Computed values

Ni3Pt7 [P4/mmm] / DFT (r2SCAN) (remark: the magnetic order is undecided) / largest atomic moment: 1.06 μB / magnetisation: 0.00 T / size of the spin polarisation at Fermi level: 0.00 % / lead of parallel spins over the best other order: -2 meV per magnetic atom
Al1 Ni2 V1 [No. 225] / DFT (PBEsol) / bulk modulus: 201 GPa
HfOS [P4/nmm], neutral Hf vacancy / DFT (r2SCAN) / change of the net moment by a vacancy: 0.00 μB
Mg2 O8 Ti3 [No. 186] / DD-r2SCANH / calculated band gap: 5.15 eV
Al1 F5 Sr1 [No. 14] / DFT (r2SCAN) / bulk modulus: 72 GPa
Al3 Ga1 N4 [No. 6] / DFT (r2SCAN) / flatness of the equilibrium shape: 1.03 / share of the equilibrium shape on its main form of face: 24 %
Ba2 S4 Zr1 [No. 139], (001) face / r2SCAN+rVV10 / surface energy: 0.50 J/m2
Hg1 Mg4 S5 [No. 160] / r2SCAN+rVV10 / density: 3.30 g/cm³ / energy above competing phases: 60 meV/atom / cohesive energy: 3.68 eV/atom
CuAlO(AsO4) [P21/c] / DFT (r2SCAN) / density: 3.92 g/cm³ / energy above competing phases: 0 meV/atom / cohesive energy: 4.89 eV/atom; vs experimental value: density = 3.93 g/cm³ (urusovite, calculated from X-ray cell)
C2 Mn3 [No. 167], F_i defect / DFT (r2SCAN) (remark: with a doubt in its output) / binding energy of one added F atom: 0.41 eV
Nb3 Sb3 Te4 [No. 121] / r2SCAN+rVV10 / energy of formation: -0.39 eV/atom
Ca1 Fe1 S5 Sm2 [No. 140], (102) face / DFT (r2SCAN) / surface energy: 0.48 J/m2
NbRhP [Pnma], interstitial He / DFT (r2SCAN) / change of the cell's net moment with one He atom added: 0.00 μB
Cu1 Fe1 O3 [No. 12] / r2SCAN+U / shear modulus: 31 GPa / Young's modulus: 78 GPa
Cd1 O1 Sc2 [No. 166] / DFT (r2SCAN) / energy of formation: -1.68 eV/atom
Mo5GeB2 [I4/mcm], (001) surface / DFT (r2SCAN) (remark: on the Mo side of (001), with the saddle 0.33 eV below the gas) / barrier to splitting gaseous NH3 in r2SCAN: 0.00 eV